Computed values

With rev-vdW-DF2, we obtain for N* on EtCp-precovered Ir(111) (1.9 EtCp/nm²) (1.61 nm² surface supercell) a net Bader charge on the adsorbate of -0.78 e, a work function change on adsorption of 0.11 eV and a highest harmonic wavenumber of the adsorbate of 535 cm-1.